At the rev-vdW-DF2 level, SiH₂OC(CH₃)(CHC(CH₃)(O))* → acac* + SiH₂* on the Si-terminated IrSi(011) surface (b < a < c) (acac: acetylacetonate) (remark: not checked against measurements) shows a reaction energy (each species adsorbed separately) of 0.53 eV.
At the rev-vdW-DF2 level, splitting of BH₂OC(CH₃)(CHC(CH₃)(O))* on Mo(111) into co-product adsorbates acetylacetonate (acac*) and BH₂* (acac: acetylacetonate) (remark: not checked against measurements) shows a reaction energy (each species adsorbed separately) of -0.80 eV.
According to RPBE//rev-vdW-DF2, the conversion of adsorbed AlH(CH₃)₂ and adsorbed TiCl₄ into adsorbed AlH(CH₃)₂Cl and adsorbed TiCl₃ on Al-terminated Al₃Ti(110) (remark: this method puts whole depositions too far uphill) has a reaction energy (each species adsorbed separately) of 0.30 eV.
At the optB88-vdW//rev-vdW-DF2 level, breakdown of Ru(CO)₃ already adsorbed on ruthenium (101̄5) into Ru(CO)₂* and CO* (remark: this method puts whole depositions too far uphill) shows a reaction energy (each species adsorbed separately) of -0.20 eV.
At the RPBE//rev-vdW-DF2 level, the decomposition of chemisorbed or physisorbed CH₃C(CH₃)NH to surface-bound CH₃C(CH₃)N and H on Co/Si-terminated CoSi(100) (remark: not checked against measurements) shows a reaction energy (each species adsorbed separately) of -0.08 eV.
At the optB88-vdW//rev-vdW-DF2 level, the reaction SiH4* + I* → SiH3* + HI* on Cu(111) (remark: not checked against measurements) shows a reaction energy (each species adsorbed separately) of 1.09 eV.
According to r²SCAN+rVV10//rev-vdW-DF2, the reaction Al(iPr-amd)* → Al* + iPr-amd* on Al/Co-terminated CoAl(110) (iPr-amd: N,N'-diisopropylacetamidinate) (remark: this method puts whole depositions too far uphill; the slab's lower magnetic state isn't used) has a reaction energy (each species adsorbed separately) of 0.90 eV.
At the r²SCAN+rVV10 level, the reaction N-H* + butanal → N-(butanal·H)* on NH₂/NH₃-terminated AlN(0001), with NH₂ on 3/4 and NH₃ on 1/4 of the topmost Al atoms (1.00 nm² surface unit cell) (remark: not checked against measurements; the polar slab has an unscreened field) shows a reaction energy (from the separated reactants to the adsorbed products) of -0.04 eV.
According to HSE06-D3(BJ)//r²SCAN+rVV10, the reaction OH* + EtSH → SEt* + H2O (surface group's replacement) on hydroxylated monoclinic ZrO2(-111), with 4.5 bridging OH per nm² (1.33 nm² cell) (remark: not checked against measurements; the product isn't quite the equation's) has a reaction energy (from the separated reactants to the separated products) of -0.50 eV, a reaction energy (from the separated reactants to the adsorbed products, before desorption) of -1.52 eV and a desorption energy of the gaseous product of 1.02 eV.
At the r²SCAN+rVV10 level, the reaction O-H* + HfI4 → O-HfI3* + HI (first ligand exchange) on hydroxylated monoclinic HfO₂(1̄11) with 2.3×10¹⁴ cm⁻² terminal and 2.3×10¹⁴ cm⁻² bridging OH groups (surface cell area 1.31 nm²) (remark: not checked against measurements) shows a reaction energy (from the separated reactants to the separated products) of -1.57 eV, a reaction energy (from the separated reactants to the separated products, at the best site found) of -2.18 eV, a reaction energy (from the separated reactants to the adsorbed products, before desorption) of -2.29 eV and a desorption energy of the gaseous product of 0.72 eV.
According to optB88-vdW//r²SCAN+rVV10, the reaction O-H* + Ru(dmbd)(CO)3 → O-Ru(CO)3(dmbd·H)* (Ru(dmbd)(CO)3 = tricarbonyl(2,3-dimethylbutadiene)ruthenium) on amorphous MoO3 with 4.1 OH per nm² (a model of molybdenum's native oxide) (1.46 nm² cell) (remark: not checked against measurements; a structure isn't fully relaxed; one patch of a glass that a learned potential made) has a reaction energy (from the separated reactants to the adsorbed products, with the surface annealed) of -1.29 eV.
According to ωB97M-V//r²SCAN+rVV10, the reaction O-H* + Ru(cymene)(chd) → O-Ru(chd)(cymene·H)* (Ru(cymene)(chd) = (1,3-cyclohexadiene)(p-cymene)ruthenium) on non-crystalline Al₂O₃ with 7.2 surface OH groups per square nanometer (1.11 nm² surface unit cell) (remark: not checked against measurements; one patch of a glass that a learned potential made; the slab has a lower form) has a reaction energy (from the separated reactants to the adsorbed products) of -0.09 eV.
At the r²SCAN+rVV10//rev-vdW-DF2 level, the elementary step SiCl₂N(CH₃)₂(ad) → N(CH₃)₂(ad) + SiCl₂(ad) on TiSi(210) terminated by Si atoms (axis order b < c < a) (remark: not checked against measurements) shows a reaction energy (each species adsorbed separately) of 0.51 eV.
According to optB88-vdW//rev-vdW-DF2, the elementary step MoO(OH)Cl₂* + * → MoOCl₂* + OH* on tetragonal MoSi₂(112) with Si termination (remark: this method puts whole depositions too far uphill) has a reaction energy (each species adsorbed separately) of -0.56 eV.
According to optB88-vdW//rev-vdW-DF2, the reaction Ru(tmm)(CO)3* → Ru(tmm)(CO)2* + CO* on Ru/Si-terminated CsCl-type RuSi(110) (tmm: trimethylenemethane) (remark: this method puts whole depositions too far uphill) has a reaction energy (each species adsorbed separately) of -2.23 eV.
At the r²SCAN+rVV10 level, the reaction Mo(PhEt)2 → Mo(PhEt)* + PhEt (Mo(PhEt)2 = bis(ethylbenzene)molybdenum) at a full inhibitor layer of butanal (bound by butanal → C4H8O*; 0.9 per nm²) on amorphous Si3N4 with 4.3 NH2 and 4.3 NH per nm² (1.16 nm² cell) (remark: not checked against measurements; its edge-sharing tetrahedra may be unusually reactive; one patch of a glass that a learned potential made; the separated products may be too high; the slab has a lower form) shows a reaction energy (from the separated reactants to the separated products) of 1.49 eV.